First-principles data

Compound	Case	Theory	Internuclear separation of the reacting Cu–O bond in the first reactant [Å]	Mayer bond order of the reacting Cu-O bond in the first reactant	net charge on the Cu atom in reactant 1 by Hirshfeld partitioning [e]	Length of the silicon–iodine bond that reacts in the second reactant [Å]	Si–I Mayer bond order in the second reactant (reacting bond)	Hirshfeld charge on Si in the second reactant [e]
gas-phase ligand exchange Cu(dmap)2 + SiH2I2 → Cu(dmap)I + SiH2IOCH(CH2N(CH3)2)(CH3)	dmap: 1-dimethylamino-2-propoxide	ωB97X-D3(BJ)	1.88	1.17	0.57	2.41	1.18	0.24